DFT-r2SCAN run on diamond-cubic Ge (Fd-3m), N on Ge's site next to Si on Ge's site, net spin 0 μB at charge +1 and 1 μB at charge 0 (remark: one charge would lose its carrier to a band; such values missed their lab check) finished: effective phonon energy ħΩ in charge state +1, along the +1/0 configuration coordinate = 18 meV, reorganisation energy λ for q = 0, starting at the q = +1 equilibrium geometry = 0.16 eV, Huang–Rhys factor in charge state 0, starting from the geometry of charge state +1 = 13, effective phonon energy ħΩ in charge state 0, along the +1/0 configuration coordinate = 12 meV
DFT-HSE06 run on m-ZrO2, point defect Ca(Zr), net spin 0 μB at charge 0 and 1 μB at charge -1 (remark: one charge is never the lowest (negative U); one vibration describes it poorly; such values missed their lab check) finished: effective phonon energy ħΩ in charge state 0, along the 0/-1 configuration coordinate = 66 meV, Huang–Rhys factor in charge state -1, starting from the geometry of charge state 0 = 99, effective phonon energy ħΩ in charge state -1, along the 0/-1 configuration coordinate = 36 meV
DFT-r2SCAN run on InGaZnO4 (P2/m, monoclinic), point defect Zn(In), with its cations ordered, on the In site with 6 O neighbours at a mean 2.19 Å, net spin 1 μB at charge 0 and 0 μB at charge -1, in a metastable form at charge -1 (remark: such values missed their lab check) finished: effective phonon energy ħΩ in charge state 0, along the 0/-1 configuration coordinate = 32 meV, reorganisation energy λ for q = -1, starting at the q = 0 equilibrium geometry = 0.44 eV, Huang–Rhys factor in charge state -1, starting from the geometry of charge state 0 = 8.0, effective phonon energy ħΩ in charge state -1, along the 0/-1 configuration coordinate = 42 meV, spectral width of the emission at T = 0 K (e⁻ capture, initial q = 0) = 0.40 eV
DFT-r2SCAN run on monoclinic HfO2, point defect Ba(Hf), net spin 0 μB at charge 0 and 1 μB at charge -1 (remark: one charge is never the lowest (negative U); such values missed their lab check) finished: effective phonon energy ħΩ in charge state 0, along the 0/-1 configuration coordinate = 40 meV, reorganisation energy λ for q = -1, starting at the q = 0 equilibrium geometry = 3.70 eV, Huang–Rhys factor in charge state -1, starting from the geometry of charge state 0 = 130, effective phonon energy ħΩ in charge state -1, along the 0/-1 configuration coordinate = 26 meV
DFT-r2SCAN run on hexagonal La2O3 (P-3m1), Mn on La's site, net spin 3 μB at charge +1 and 4 μB at charge 0, in a metastable form at charge +1 (remark: one charge is never the lowest (negative U); may be a broken-symmetry spin state; one vibration describes it poorly; such values missed their lab check) finished: effective phonon energy ħΩ in charge state +1, along the +1/0 configuration coordinate = 41 meV, Huang–Rhys factor in charge state 0, starting from the geometry of charge state +1 = 98, effective phonon energy ħΩ in charge state 0, along the +1/0 configuration coordinate = 15 meV, spectral width of the emission at T = 0 K (e⁻ capture, initial q = +1) = 0.48 eV
DFT-r2SCAN run on beta-Ga2O3, point defect N(O), on the O site with 4 Ga neighbours at a mean 2.01 Å, net spin 1 μB at charge 0 and 0 μB at charge -1, in a metastable form at charge 0 (remark: such values missed their lab check) finished: effective phonon energy ħΩ in charge state 0, along the 0/-1 configuration coordinate = 27 meV, reorganisation energy λ for q = -1, starting at the q = 0 equilibrium geometry = 1.36 eV, Huang–Rhys factor in charge state -1, starting from the geometry of charge state 0 = 31, effective phonon energy ħΩ in charge state -1, along the 0/-1 configuration coordinate = 40 meV, spectral width of the emission at T = 0 K (e⁻ capture, initial q = 0) = 0.57 eV
DFT-r2SCAN run on beta-Si3N4, Mg(Si)–V(N) center, on the N site with 3 Si neighbours at a mean 1.73 Å, net spin 1 μB at charge 0 and 0 μB at charge -1 (remark: one charge is never the lowest (negative U); such values missed their lab check) finished: effective phonon energy ħΩ in charge state 0, along the 0/-1 configuration coordinate = 32 meV, reorganisation energy λ for q = -1, starting at the q = 0 equilibrium geometry = 1.50 eV, Huang–Rhys factor in charge state -1, starting from the geometry of charge state 0 = 32, effective phonon energy ħΩ in charge state -1, along the 0/-1 configuration coordinate = 42 meV, spectral width of the emission at T = 0 K (e⁻ capture, initial q = 0) = 0.64 eV
DFT-HSE06 run on cubic In2O3, V(O)–H(i) center, net spin 1 μB at charge +2 and 0 μB at charge +1, in a metastable form at charge +2 (remark: one charge is never the lowest (negative U); the pair isn't bound at some charges; one vibration describes it poorly; such values missed their lab check) finished: effective phonon energy ħΩ in charge state +2, along the +2/+1 configuration coordinate = 86 meV, effective phonon energy ħΩ in charge state +1, along the +2/+1 configuration coordinate = 51 meV
DFT-r2SCAN run on HfZrO4 (Pc), Mg on Hf's site, net spin 0 μB at charge 0 and 1 μB at charge -1 (remark: the same atoms are lower as another defect; one charge is never the lowest (negative U); one vibration describes it poorly; such values missed their lab check) finished: effective phonon energy ħΩ in charge state 0, along the 0/-1 configuration coordinate = 69 meV, effective phonon energy ħΩ in charge state -1, along the 0/-1 configuration coordinate = 32 meV
DFT-r2SCAN run on α-quartz SiO2 (P3221, trigonal), Mg(Si)–H(i) center, net spin 1 μB at charge +2 and 0 μB at charge +1 (remark: it has rearranged away from the named sites; the same atoms are lower as another defect; one charge would lose its carrier to a band; such values missed their lab check) finished: effective phonon energy ħΩ in charge state +2, along the +2/+1 configuration coordinate = 30 meV, reorganisation energy λ for q = +1, starting at the q = +2 equilibrium geometry = 1.34 eV, Huang–Rhys factor in charge state +1, starting from the geometry of charge state +2 = 28, effective phonon energy ħΩ in charge state +1, along the +2/+1 configuration coordinate = 40 meV, spectral width of the emission at T = 0 K (e⁻ capture, initial q = +2) = 0.69 eV
DD-r2SCAN run on zinc-blende InP (F-43m), Li on In's site, net spin 0 μB at charge 0 and 1 μB at charge -1 (remark: one vibration describes it poorly; one charge would lose its carrier to a band; such values missed their lab check) finished: effective phonon energy ħΩ in charge state 0, along the 0/-1 configuration coordinate = 32 meV, effective phonon energy ħΩ in charge state -1, along the 0/-1 configuration coordinate = 23 meV